Task: estimate the BSE on r2SCAN result for Ce2ZrO6 in P-3m1.
Answer: O K-edge XLD 1.11 Mb and energy of the first O K-edge peak below the conduction band minimum (BSE) 0.6 eV

Q: What does r²SCAN give for CuInSiTe4 in I-4?
A: The volume per atom is 31.7 Å³ per atom.

Task: estimate the HSE06 result for AgZnGaS3 in Cm.
Answer: high-frequency dielectric constant ε_∞ 5.58, min. optical phonon freq. (Γ point) 49 cm^-1 and highest optical phonon frequency for q → 0 including the nonanalytic term 413 cm^-1

Q: What does HSE06 give for pyrite-type SnO2 in Pa-3?
A: The net spin moment is 0.00 μB/atom.

Q: What does r²SCAN give for the (2 0 1) surface plane of TaAl in P4/mmm?
A: The surface energy γ is 2.30 J/m^2.

Task: estimate the HSE06 result for Al2(CN2)3 in R-3c.
Answer: net spin moment 0.00 μB/atom

Q: What does r²SCAN give for the (11-21) surface plane of SmPdCd in P-62m?
A: The surface energy γ is 1.03 J/m^2.

Task: estimate the Boltzmann equation in r2SCAN result for YIr2O6 in P-31m.
Answer: mean phonon Γ/ω (r2SCAN, 300 K) 1.0 %

Task: estimate the r²SCAN result for ZrTi3Ge2 in I4mm.
Answer: G-modulus 71 GPa and modulus of elasticity 180 GPa

Q: What does r²SCAN give for Sr2Sc2Sn2O in I4/mmm?
A: The G-modulus is 40 GPa and the modulus of elasticity is 97 GPa.

Task: estimate the an optimally tuned hybrid (PBE-based, with a spin-orbit correction) result for AgAl3As2Se2 in P-4m2.
Answer: theoretical E_g^dir − E_g (optimally tuned hybrid) 0.00 eV

Task: estimate the r²SCAN result for Pb4Zr3TiO12 in I4mm.
Answer: volume per atom 14.2 Å³ per atom